First-principles data

NbP in I41md, No. 109, free-standing 0.44 nm thick (112) film, asymmetric slab of 4 atomic layers, Nb-terminated top surface, T = 300 K, transport along [11-1] by r2SCAN (remark: not checked against measurements; gapped, so only thermal carriers conduct and the value is very unsure) -> Sharvin conductance per unit width 0.0944 G₀/nm, Sharvin conductance per unit cross section G_Sh/A 0.0167 ×10¹⁵ S/m², ballistic conductance per unit area normalised by its bulk value 0.472, σ/σ_bulk in the constant relaxation time approximation with τ = τ_bulk 0.272
reaction Mo(PhEt)2(g) → Mo(s) + 2 cyclo[C(CHCH2)CHCHCHCHCH](g) + 2 H2(g), PhEt: ethylbenzene by ωB97M-V with measured sublimation enthalpies (remark: this method missed its lab check) -> reaction enthalpy at 298 K 0.65 eV
(2×1)-reconstructed Si(100) carrying one H on every dimer atom, etch step (*Si)2SiF2 + HF(g) + H2O(g) → (*Si)SiF3 + *SiH + H2O(g) (HF breaking the Si-Si back bond, with H2O as the proton's relay; once the site has reacted with 1 HF), 1.18 nm² surface cell by transition-state theory on ωB97M-V//r²SCAN+rVV10 (remark: r2SCAN+rVV10 missed its lab check on barriers) -> lg(k/s⁻¹) at 25 °C, reactant already adsorbed -12.4, lg(k/s⁻¹) at 250 °C, reactant already adsorbed -2.4, lg(k/s⁻¹) at 600 °C, reactant already adsorbed 2.8
reaction iPr-dad* → CH3CH(CH3)NCHCNCH(CH3)CH3* + H* on Co/Si-terminated CoSi(100), iPr-dad: 1,4-diisopropyl-1,4-diazabutadiene by rev-vdW-DF2 -> C–H distance in the transition state, breaking bond 1.48 Å, imaginary frequency of the transition state (magnitude, rigid slab) 998 1/cm, q_Bader(ads) at the TS -1.45 e, ZPE difference between transition state and initial state -0.17 eV
HCOOH adsorbed on the Rh(111) surface with 1.9 preadsorbed Cp ligands per nm², surface cell area 1.57 nm² by RPBE//rev-vdW-DF2 (remark: the same calculation in rev-vdW-DF2 missed its lab check on clean surfaces; an adsorbed state may be short-lived) -> adsorption energy (negative values indicate binding) 0.07 eV
V_O with 2 La replacing 2 adjacent Hf near the a-HfO2/a-In2O3 interface, 0.0 angstroms inside the HfO2 (amorphous) from interface 1 by HSE06 (remark: one site in one model; the defect moves or rebonds away from this site; this method missed its lab check) -> (+2/0) charge transition level above the VBM of amorphous In2O3 1.18 eV
an O vacancy in amorphous In-Ga-Zn oxide (In:Ga:Zn = 10:1:1), 177-atom sample no. 5 by r²SCAN + transition-state theory (remark: a learned potential made the glass; not checked against measurements) -> log10(D [cm²/s]) (q = +2, T = 100 °C) -19.6, log10(D [cm²/s]) (q = +2, T = 200 °C) -16.1, log10(D [cm²/s]) (q = +2, T = 300 °C) -13.8, log10(D [cm²/s]) (q = +2, T = 400 °C) -12.2
beta-Si3N4 in P63/m, No. 176, Cr_Si center, charge -1, spin 3/2, about Cs symmetry, nucleus: Si with 4 N at 1.68 to 1.74 Å, 3.1 Å from the atom with the most spin by HSE06 (remark: the isotropic part lacks core polarization) -> A_iso(²⁹Si) -4.67 MHz, ²⁹Si anisotropic hyperfine parameter b (with A∥ = a + 2b) -0.60 MHz
an isolated pair of neutral Ar and Ti atoms, lowest electronic state found, spin-unrestricted by scalar-relativistic r²SCAN -> number of spin-up minus spin-down electrons with the atoms 0.2 Å apart 2, number of spin-up minus spin-down electrons with the atoms 0.25 Å apart 0.00, number of spin-up minus spin-down electrons with the atoms 0.3 Å apart 0.00, number of spin-up minus spin-down electrons with the atoms 0.35 Å apart 0.00, number of spin-up minus spin-down electrons with the atoms 0.4 Å apart 2, number of spin-up minus spin-down electrons with the atoms 0.45 Å apart 2
SiClI2* → SiClI* + I* on the Si-terminated C54-TiSi2(111) surface by rev-vdW-DF2 -> Si–I distance in the transition state, breaking bond 3.21 Å, imaginary frequency of the transition state (magnitude, rigid slab) 33 1/cm, q_Bader(ads) at the TS -0.57 e, ZPE difference between transition state and initial state -0.01 eV
non-crystalline SiO2 carrying 4.1 OH per nm² of surface, O atom (in a molecule with no bond to the surface; bonded to C; accepting an H bond from O) of intact adsorbed EtCOOH, coverage 0.69 × 10¹⁴ cm⁻² by r²SCAN ΔSCF on r²SCAN+rVV10 geometries (remark: its lab check passed, but had no case like this; one small patch, and a learned potential made the glass; the surface is metastable, as it has a lower form) -> binding energy E_b of the oxygen 1s level with respect to the vacuum level of the surface without adsorbates (calibrated to one measured line) 537.71 eV, ΔBE(O 1s) vs. the substrate peak -0.50 eV, initial-state contribution to the substrate-referenced oxygen 1s binding-energy shift -0.57 eV, final-state (screening) contribution to the O 1s binding energy shift from the substrate line 0.07 eV
interstitial H in amorphous InGaZnO4, charge 0, with H bonded to Zn at 1.98 Å, and 2.37 Å from the nearest O by r2SCAN (remark: a learned potential made the glass) -> net charge on H by Bader partitioning -0.10 e
TaN in Fm-3m, No. 225, randomly placed N vacancies, 5.8 defects per 100 lattice sites, i.e. 12% of the N sublattice by r²SCAN on PBEsol geometries (remark: the perfect host distorts too) -> approximate Ta share of the projected DOS at the Fermi level 88 %, approximate N share of the projected DOS at the Fermi level 12 %
HfO2 in the antipolar orthorhombic phase, space group Pbca (No. 61), film constrained in plane to the (001) net of the polar phase, biaxially strained by 0%, in its own energetically favored orientation by HSE06 on r²SCAN+rVV10 geometries (remark: not checked against measurements) -> relative energy (polar Pca2_1 film = 0) -11.0 meV per formula unit
WOCl4* + Si* → WOCl3* + SiCl* on Si-terminated tetragonal WSi2(112) by RPBE//rev-vdW-DF2 (remark: the saddle has no imaginary mode on a rigid slab; the barrier may be far too high, as the path may not begin at the reactant's lowest pose) -> E_a relative to separately adsorbed reactants 0.60 eV
a-MoO3 with 4.1 OH/nm² (Mo native oxide model), reaction hexyne → C6H10* (in which its C bonds to the surface's O; hexyne = 3-hexyne), 1.46 nm² supercell by HSE06-D3(BJ)//r²SCAN+rVV10 (remark: r2SCAN+rVV10 missed its lab check on barriers; one patch of a glass that a learned potential made; the path was followed in a higher electronic state) -> reaction barrier from the adsorbed state 1.33 eV, transition-state energy relative to the separated reactants 0.66 eV
CH2C adsorbed on Ir(111) by RPBE//rev-vdW-DF2 (remark: the same calculation in rev-vdW-DF2 missed its lab check) -> formation energy w.r.t. CH4(g) + H2(g) 2.09 eV
intermediate in the gas-phase ligand-exchange reaction TiCl4 + AlI3 → TiCl3I + AlClI2, singlet state, after bond formation but before bond cleavage by r²SCAN-D4//ωB97X-D3(BJ) (remark: not checked against measurements) -> ΔH(298 K) relative to separated reactants -37.0 kJ/mol
free-standing (0001) film of 6 cation layers cut from layered hexagonal (P63/mmc) GaN, Miller indices referred to a 3.3 × 3.3 × 4.7 Å cell, clean surface by HSE06 on r²SCAN+rVV10 geometries (remark: this method missed its lab check; the k-mesh can miss a band edge) -> ionisation potential from the bulk valence band maximum averaged over the two faces 5.30 eV
freestanding ZrO2 membrane with (101) faces and 8 cation layers, derived from the polar oIII polymorph (Pca2_1), polar axis along c, 3 H2O adsorbed on each surface per 37 Å² cell by one-shot HSE06 on r²SCAN+rVV10 orbitals and geometries (remark: not checked against measurements; includes the effect of the field from its faces' net charge; it may have no barrier to the lower form; only metastable) -> surface excess energy per unit area relative to the parent crystal and gaseous H2O at 0 K, averaged over both sides 0.128 J/m2, total energy referenced to the bulk monoclinic (P21/c) crystal and isolated H2O molecules at T = 0 K 99.5 meV per cation
Si(110) surface with all other surface sites capped by H, reaction PH3(g) → PH2* + H* (dissociative adsorption; PH2 goes to the Si atom and H to the Ge atom) at two bonded surface atoms (bare Si and bare Ge), 1.25 nm² surface cell by HSE06-D3(BJ)//r²SCAN+rVV10 with a ωB97M-V cluster correction (remark: not checked against measurements) -> energy of adsorption before reaction, with negative values for bound states -1.09 eV, reaction energy ΔE, separated reactants → product -2.06 eV
substitutional N at the O site in a-InGaZnO with In:Ga:Zn = 3:1:2, averaged across sites by HSE06 (remark: a learned potential made the glass; not checked against measurements, and a related check on crystals missed; the RPA puts such levels lower in energy) -> transition level (-1/+1) below E_c 0.54 eV
bare, unpassivated (100) TiN, C atom (in C5H2F5O2; bonded to 2 F and C) of reacted hexafluoroacetylacetone (enol) (split into C5H2F5O2 (on Ti) and F (on Ti)), coverage 0.86 × 10¹⁴ cm⁻² by r²SCAN ΔSCF on r²SCAN+rVV10 geometries (remark: not checked against measurements; other products may be lower) -> core-level C 1s binding-energy shift (relative to C bonded to 3 F and C in gaseous Hhfac, 1.34, 1.34, 1.34 and 1.52 Å from its heavy neighbours, after adding the adsorbate-free surface's work function) -7.65 eV, initial-state part of the C 1s shift (relative to C bonded to 3 F and C in gaseous Hhfac, 1.34, 1.34, 1.34 and 1.52 Å from its heavy neighbours, after adding the adsorbate-free surface's work function) -4.04 eV, final-state (screening) part of the C 1s shift (relative to C bonded to 3 F and C in gaseous Hhfac, 1.34, 1.34, 1.34 and 1.52 Å from its heavy neighbours, after adding the adsorbate-free surface's work function) -3.61 eV
amorphous In-Ga oxide (In:Ga = 1:2), hydroxyl's O at interstitial H (charge -1; with two electrons trapped on metals) by LAK ΔSCF on r²SCAN geometries (remark: a learned potential made the glass; some sites may ionize in a larger cell; most sites include a lasting rearrangement of the glass; most sites are probably less stable than at charge +1) -> site-to-site variation (1σ) in the O 1s core-level shift across 8 sites 0.48 eV
electron ionization of gaseous C3H6 with neutral loss of C2H3 to leave CH3⁺ and 2 free electrons, parent molecule: propene by B2GP-PLYP-D3(BJ)//ωB97X-D3(BJ) (remark: this method's mean absolute error is over its lab check's limit) -> thermochemical threshold E_th(0 K) 14.02 eV
gas-phase silylation Si(CH3)3(N(CH3)2) + SiH4 → CH3N(CH3)Si(CH3)2SiH3 + CH4 by r²SCAN-D4//ωB97X-D3(BJ) (remark: not checked against measurements) -> enthalpy of activation at 298 K (singlet pathway, from separated reactants) 279.1 kJ/mol
electrochemical reduction of [Au(OH)4]⁻(aq) to [Au(OH)2]⁻(aq) + 2 H2O by 2 e⁻ and 2 H⁺ by r²SCAN-D4/SMD//B3LYP-D4 with 12 explicit outer waters (remark: the method's mean absolute error on like measurements is 0.30 V) -> standard potential E° vs. SHE 0.84 V
wurtzite AlN alloyed with B at 16.7% of the cation sites, (0001) film, 0% biaxial strain, one Al40B8N48 SQS, lowest-barrier unconstrained switching path found, 48 f.u. by LDA (remark: not checked against measurements) -> barrier height for polarization switching 83.3 meV per formula unit
Mg-doped orthorhombic Pbcn Hf0.5Zr0.5O2 with 3.12% of cation sites doped and charge-compensating O vacancies on 1.56% of O sites, relaxed lattice parameters and positions (zero stress), one Zr16Hf15MgO63 SQS, no configurational averaging by r²SCAN+rVV10 -> Bader charge of Mg (average) 1.76 e, Bader charge of Hf (average) 2.73 e, Bader charge of Zr (average) 2.70 e, Bader charge of O (average) -1.36 e
decomposition of adsorbed SiF2(CH3)2 to adsorbed SiF2CH3 and adsorbed CH3 on the Ru(0001) surface by RPBE//rev-vdW-DF2 (remark: not checked against measurements) -> energy of reaction with all species adsorbed separately -0.23 eV
amorphous In-Ga-Zn oxide (In:Ga:Zn = 1:1:2), O atom (bonded to 1 In and 2 Zn; to 1 In and 3 Zn without the defect; 3.20 Å from the defect) at interstitial H (charge -1; as a hydroxyl; nearest metals Zn at 2.4 Å, Zn at 2.5 Å, Zn at 2.6 Å, In at 2.8 Å and Zn at 3.1 Å) by r2SCAN (remark: such values missed their lab check; a learned potential made the glass; it may ionize in a larger cell; metals trap two of the electrons, and in HSE06 such forms are almost never as stable as charge +1) -> electric quadrupole coupling constant C_Q of the O-17 nucleus 4.38 MHz, η (EFG) 0.47
Mg2Ir5ZnB2 in P4/mbm, No. 127, DFT-r2SCAN optimised crystal structure by r²SCAN + Boltzmann transport with a constant relaxation time (remark: this method missed its lab check on Hall coefficients for a constant mean free path; a component's sign depends on the scattering that is assumed; so anisotropic that a polycrystal's value can lie far from the mean) -> ordinary Hall coefficient R_0 at 295 K in a weak field parallel to a (negative for electron-like carriers) 1.36 ×10⁻¹⁰ m³/C, R_H (ordinary, B → 0, B ∥ c, T = 295 K, negative if electron-like) 1.50 ×10⁻¹⁰ m³/C, low-field ordinary Hall constant at 295 K, averaged over field directions (positive if hole-like) 1.41 ×10⁻¹⁰ m³/C